Calculated properties

Q: What does HSE06 hybrid DFT give for the (001) surface of BaCdO2 (space group Pnma) (17.9 Å film)?
A: The conduction band minimum below the vacuum level is 3.5 eV.

Q: What does HISS give for the (001) surface of MnSe2O5 (space group C2/c) (10.2 Å film)?
A: The conduction band minimum below the vacuum level is 2.4 eV.

Task: estimate the HISS result for the (100) surface of K2CdGeO4 (space group I-4) (8.8 Å film).
Answer: conduction band minimum below the vacuum level 2.9 eV

Q: What does optB88-vdW give for monoclinic Ge3SiC(010) (space group #8) (t_film = 3.7 Å)?
A: The conduction band minimum below the vacuum level is 4.3 eV.

Q: What does EV93 give for the (100) surface of ZrS2 (space group P21/m) (14.4 Å film)?
A: The conduction band minimum below the vacuum level is 4.3 eV.

Q: What does HSE06 hybrid DFT give for orthorhombic In5As4Sb(100) (space group #44) (t_film = 4.4 Å)?
A: The conduction band minimum below the vacuum level is 3.4 eV.

Q: What does DFT-LDA give for the (10-10) surface of Ca3N2 (space group R-3c) (3.5 Å film)?
A: The conduction band minimum below the vacuum level is 0.9 eV.

Q: What does vdW-DF-cx give for a two-dimensional structure of monoclinic MgWO4 (space group #15) (1 monolayer)?
A: The conduction band minimum below the vacuum level is 4.1 eV.

Task: estimate the DFT-LDA result for a neutral S vacancy (site 2 of 4) in a sheet of Hf3PtS8 (36-atom cell).
Answer: conduction band minimum below the vacuum level 5.1 eV

Q: What does DFT-LDA give for the (110) surface of Y2NiF8 (space group C2/m) (5.5 Å film)?
A: The conduction band minimum below the vacuum level is 4.9 eV.

Task: estimate the rVV10 result for a two-dimensional structure of monoclinic AsS2 (space group #5) (3-layer).
Answer: conduction band minimum below the vacuum level 4.0 eV

Task: estimate the rVV10 result for a two-dimensional structure of monoclinic SiTe (space group #5) (1 monolayer).
Answer: conduction band minimum below the vacuum level 4.0 eV